According to r2SCAN, an O atom (bonded to 2 Ga and 1 Zn; 2.85 Å from the defect) at interstitial H (charge -1; as H on metal; nearest metals Zn at 1.7 Å, Ga at 1.8 Å, Ga at 2.7 Å, Zn at 2.8 Å and Zn at 3.0 Å) in amorphous gallium zinc oxide with an atomic Ga:Zn ratio of 1:2 (remark: not checked against measurements; a learned potential made the glass; usually not the lowest form at this charge; includes a lasting rearrangement of the glass; without the cell's charged background, about 0.2 eV higher per unit of positive charge; with the core hole its sign may differ) has an initial-state O 1s binding-energy shift (relative to its element's mean in the defect-free film) of -0.09 eV and an initial-state O 1s binding-energy shift (relative to the same atom without the defect) of -0.10 eV.